C in Fd-3m, interstitial As, q = +1, S = 2/2, without phonon–carrier scattering, n_def = 1×10²⁰ cm⁻³ by PBEsol (partly with r2SCAN force constants) + T-matrix and Boltzmann transport (remark: the same calculation in r2SCAN missed its lab check on dopants that give free carriers; leaves out scattering by the defect's spin or reorientation; from a small supercell, whose images affect the defect strongly) → lattice thermal conductivity at 200 K 639 W/(m K), lattice thermal conductivity at 400 K 359 W/(m K), lattice thermal conductivity at 600 K 328 W/(m K)
HI on Mo(110) by detailed balance with unit sticking on optB88-vdW//rev-vdW-DF2 (remark: the same calculation in rev-vdW-DF2 missed its lab check on binding energies; some starts fell apart, so it may be short-lived) → log10 of the desorption rate constant in s⁻¹ (200 °C) 6.1, log10 of the desorption rate constant in s⁻¹ (300 °C) 7.6, log10 of the desorption rate constant in s⁻¹ (400 °C) 8.7
ZnO with 33.3% cation-site Mg doping in the layered-hexagonal (h-BN-type) phase, layers held planar, lattice-matched in plane to wurtzite (0001), biaxially strained by -3%, one SQS supercell (Zn32Mg16O48) by LDA (remark: not checked against measurements) → lattice constant a 3.108 Å, lattice constant c 5.466 Å
4H-SiC, complex formed by a C monovacancy and F replacing C, 4H polytype, charge 0, spin 1/2, on the quasi-cubic site of C and the quasi-cubic site of C, about C1 symmetry, nucleus: F with 2 Si at 1.80 to 1.86 Å, part of the defect, 2.57 Å from the atom with the most spin by DD-PBE0 on HSE06 geometries → isotropic ¹⁹F hyperfine coupling a 1257 MHz, axial ¹⁹F hyperfine coupling b (A∥ = a + 2b) 46.7 MHz, net spin on the atom (in its Voronoi cell) 0.099 electrons
Ta(NH)F4(ads) → TaNF4(ads) + H(ads) on ε-TaN(10-11) (N termination) by RPBE//rev-vdW-DF2 → activation barrier from the adsorbed reactant 1.19 eV
reaction TiCl4(g) + 9/2 SiH3Cl(g) → TiSi(s) + 3/2 SiHCl3(g) + 2 SiCl2(g) + 6 H2(g) by ωB97M-V with measured sublimation enthalpies and rev-vdW-DF2's formation energy of the solid (remark: this method missed its lab check) → reaction enthalpy at 298 K 1.42 eV
Mg-doped GaAs (F-43m, 8.1×10²⁰ cm⁻³, 3.7% of Ga sites substituted), periodically repeated neutral dopants, lattice constants fixed at the undoped r2SCAN values, no SOC by r2SCAN (remark: not checked against measurements) → band velocity relative to the undoped band's (corrected for the array's band folding, at the Fermi surface) 0.94, spectral weight kept by the unfolded band (at the Fermi surface) 93 %, share of the band on Mg (at the Fermi surface) 0.8 %, share of the band on the replaced atom before doping (at the Fermi surface) 1.0 %
gaseous VCl3(SMe), name: trichloro(methanethiolato)vanadium by ωB97M-V//ωB97X-D3(BJ) (remark: not checked against measurements) → vertical ionization energy 9.13 eV, adiabatic ionization energy 8.94 eV, vertical electron affinity 3.16 eV, anion vertical detachment energy 4.08 eV
4H-SiC/SiO2 heterostructure formed on the polar faces, Si atom (bonded to 4 C at 1.84 to 1.92 Å; bonded to the added C; 3.2 Å into the 4H-SiC from the interface at the Si face (0001) of 4H-SiC) at interstitial C (charge +1; spin moment 1 μB; 4.3 Å into the 4H-SiC from the interface at the Si face (0001) of 4H-SiC) in a stack by HSE06 ΔSCF (remark: atoms' shifts narrowly missed their lab check; one small model of the interface; the mean of any spin-split line; the frozen core made Si's shifts 12% too large in test molecules) → core-level Si 2p binding-energy shift (relative to the mean line inside the 4H-SiC without the defect) 0.98 eV
amorphous gallium zinc oxide with an atomic Ga:Zn ratio of 5:1, Ga atom (bonded to 4 O; to 5 O without the defect; 2.23 Å from the defect) at an O vacancy (charge +2; the missing O was bonded to 2 Ga and 2 Zn; nearest metals Ga at 2.2 Å, Ga at 2.4 Å, Zn at 2.5 Å, Zn at 2.7 Å and Ga at 3.0 Å) by HSE06 on r2SCAN geometries (remark: such values missed their lab check; a learned potential made the glass; includes a lasting rearrangement of the glass) → quadrupole coupling C_Q of ⁷¹Ga 20.0 MHz
Ru(c-C(CH2CH2)CHCHCHCHCH)(CH2CHCHCH2) adsorbate on the (10-15) facet of Ru by RPBE//rev-vdW-DF2 (remark: the same calculation in rev-vdW-DF2 missed its lab check; a bond is so stretched that an adsorbate may be little more than its pieces; some starts fell apart, so it may be short-lived) → formation energy (against Ru(s), CH4(g) and H2(g)) 12.38 eV
aqueous Si-Si bond oxidation reaction SiH2(OH)-SiH2SiH3 + H2O2 (cluster model of silicon), multistep oxidation in 1 M etchant with 3 extra explicit solvent waters by PBE0-D3(BJ)/SMD//B3LYP-D4 (remark: this method missed its lab check; the change with temperature is unreliable) → log10 of the Eyring rate per bond in s⁻¹ (80 °C, 1 mol/L of etchant) -2.4
the aqueous cleavage of the Si-O bond of Si(OH)3-OSi(OH)3 (a cluster model of SiO2) by HF with H3O⁺, 3 further explicit waters, etchant at 1 mol/L, its parts already together, an alternative to the lowest path found, associative path by r2SCAN-D4/SMD//B3LYP-D4 (remark: this method missed its lab check) → Gibbs energy barrier at 25 °C (largest rise from the reactants or any minimum reached first) 52.0 kJ/mol
third transition state in the aqueous cleavage of the Al-O bond of Al(OH)2(H2O)-OSi(OH)3 (a cluster model of a silicate of Al) by HF with H3O⁺, 3 further explicit waters, etchant at 1 mol/L, its parts already together, a path on which the metal first binds the new group; at this point: Al-O breaks by B3LYP-D4/C-PCM → Al-O distance (bond to the leaving group) 2.688 Å, magnitude of the imaginary frequency 62 cm-1
[BF3-F]⁻ + OH⁻ reaction (B–F bond cleavage, aqueous), microsolvated by 3 additional H2O, c(etchant) = 1 mol/L, direct path without an adduct by ωB97M-V/SMD//B3LYP-D4 (remark: this method missed its lab check; the change with temperature is unreliable; continuum solvation is poor at so high a charge) → Gibbs energy barrier at 80 °C (largest rise from the reactants or any minimum reached first) 198.5 kJ/mol, log10 of the Eyring rate per bond in s⁻¹ (80 °C, 1 mol/L of etchant) -16.5
wurtzite Ga0.75Sc0.25N with 4.17% B on the cation sublattice, σ = 0, monodomain, single SQS configuration, Ga34Sc12B2N48 by PBEsol (remark: not checked against measurements) → elastic constant C11 292 GPa, elastic constant C12 139 GPa, elastic constant C13 118 GPa, elastic constant C33 257 GPa, elastic constant C44 79 GPa
fcc Ir in Fm-3m, substitutional Ti by RPBE (remark: the same calculation in PBEsol missed its lab check) → isotropic principal value of the elastic dipole (positive if it expands the crystal) 0.9 eV
magnesium- and silicon-codoped wurtzite AlN, with 16.7% and 16.7% of cation sites occupied, respectively, (0001) layer biaxially strained by +1%, one quasi-random Al32Mg8Si8N48 structure, one polar domain by r2SCAN+rVV10 (remark: not checked against measurements) → elastic constant C11 357 GPa, elastic constant C12 119 GPa, elastic constant C13 104 GPa, elastic constant C33 321 GPa, elastic constant C44 117 GPa
chlorinated m-HfO2(-111), Cl areal density 9.2 × 10¹⁴ cm⁻², reaction HfI* + 3 Cl* → Hf vacancy + HfCl3I(g) at a top Hf atom (originally bonded to 4 O and 3 Cl), simulation cell with a 1.31 nm² cross-section parallel to the surface by r2SCAN+rVV10 (remark: not checked against measurements; includes the strain of a crowded layer; may include a rearrangement of the surface) → desorption energy of the etch product 1.53 eV
argon–krypton neutral-atom pair in isolation, zero of energy at infinitely separated atoms, lowest electronic state obtained by scalar-relativistic r2SCAN (remark: this method missed its lab check on noble gases' repulsion below 80 eV) → interaction energy (0.5 Å apart) 1245.9 eV, interaction energy (0.6 Å apart) 709.6 eV, interaction energy (0.7 Å apart) 444.2 eV, interaction energy (0.8 Å apart) 294.5 eV, interaction energy (0.9 Å apart) 200.0 eV, interaction energy (1 Å apart) 136.7 eV
symmetric Σ5 [001] tilt grain boundary on the (310) plane of CsCl-type RuAl containing Zn in place of Al, number of solute atoms per unit GB area = 1.18 nm⁻² by LAK + Landauer transport (remark: the same calculation in r2SCAN missed its lab check on pure metals' clean boundaries; may not be converged) → specific resistance added to the clean boundary's 0.060 fΩ m², specific resistance 2.63 fΩ m², mean electron reflection probability 77.4 %, Landauer conductance per area 0.2944 ×10¹⁵ S/m²
dissociative electron capture by gaseous NbO(OH)3 to give Nb(OH)3 + O⁻ by ωB97M-V//ωB97X-D3(BJ) (remark: not checked against measurements; a ground state's spin is unsure) → thermochemical threshold energy at 0 K 6.18 eV
rutile-type TiO2 with 1 La on the Ti sublattice and 1 F on the O sublattice per 16-formula-unit cell, lowest-energy configuration found, relaxed to zero stress, space group Cm by HSE06 on r2SCAN+rVV10 geometries (remark: not checked against measurements; the rutile cell is partly reconstructed; the rutile cell can't hold a distortion that may lower it) → calculated band gap 3.52 eV
(0001) surface of β-Si3N4 bearing 6.0 NH2 and 6.0 NH per square nanometer, band of the N-H stretch of NH bonded to two Si (one mode per cell) at the reacting site after the step N-H* + MoCl5 → N-MoCl4* + HCl, cell covering 1.5 square nanometres by PBEsol (remark: such values missed their lab check in r2SCAN+rVV10; the product may have lower forms) → harmonic wavenumber 3367 cm-1
InGaZnO4 (R3m) with Lu on 6.25% of the Zn sites (7.7×10²⁰ cm⁻³), crystal with Ga and Zn in separate layers, periodic array of neutral dopants, at the undoped r2SCAN lattice, no spin-orbit coupling by LAK on r2SCAN geometries (remark: not checked against measurements) → Fermi level above the conduction band edge (undoped host with as many electrons in jellium) 0.973 eV
Mg at the Σ5 (310)[001] symmetric tilt grain boundary in fcc Cu, substituting for Cu, 4.95 solute atoms per nm² by r2SCAN → shortest Mg-Cu distance 2.65 Å, Bader charge of the Mg solute 1.60 e, expansion normal to the boundary, relative to the clean one 0.21 Å
the reaction SiI3CH2CHCH2* → SiI2CH2CHCH2* + I* on Si-terminated CoSi2(111) by rev-vdW-DF2 (remark: not checked against measurements) → reaction energy (each species adsorbed separately) -1.53 eV
amorphous Ga2O3, Ga atom (bonded to 5 O at 1.88 to 2.09 Å), defect-free, quenched sample 3 by HSE06 on r2SCAN geometries (remark: such values missed their lab check; a learned potential made the glass; the sign means little, as η is near 1) → quadrupole coupling C_Q of ⁷¹Ga -16.5 MHz
NH2-terminated AlN(0001) with NH3 replacing NH2 on one in four of the top Al atoms, Si atom (in Cl3Si; bonded to 3 Cl, and to N of the surface) of reacted SiCl4 (split into Cl3H2NSi (with NH2 from the slab, with no bond to the surface) and Cl (on Al)), adsorbate coverage of 1.00 per nm² by HSE06 ΔSCF on r2SCAN+rVV10 geometries (remark: not checked against measurements; the slab has an unscreened polarization field; other products may be lower) → core-level Si 2p3/2 binding-energy shift (relative to Si bonded to 4 Cl in gaseous SiCl4) -2.52 eV
Ge dangling bond (backed by two Ge and one O) with P in place of the Ge near the interface of SiO2 on Ge(001), 0.6 Å deep in Ge, measured from interface 1 by HSE06 (remark: one site in one model; one charge is only metastable; this method missed its lab check) → transition level above valence band of Ge (+2/0) -1.00 eV
InMe3 adsorbed on Ge(100)-(2×1), with one H on each dimer atom, not dissociated, surface concentration 0.78E14 cm-2 by r2SCAN+rVV10 (remark: not checked against measurements; at best metastable, as a reacted form is lower in r2SCAN+rVV10) → adsorption energy (negative if bound) -0.56 eV
4-monolayer-thick MoSe2 film stacked AbA/BcB/CbC/AcA from bottom to top, stacking listed bottom to top, anions in uppercase by HSE06 on r2SCAN+rVV10 geometries (remark: not checked against measurements) → mean electrostatic potential at layer 2's atoms minus layer 1's (from the bottom) -38.3 mV, mean electrostatic potential at layer 3's atoms minus layer 2's (from the bottom) 0.0 mV, mean electrostatic potential at layer 4's atoms minus layer 3's (from the bottom) 38.3 mV